Computed values

formula, symmetry, functional, Yb magnetic moment [Bohr magnetons], Ir magnetic moment [Bohr magnetons]
YbIrF6, Fm-3m, r²SCAN, 0.81, 0.10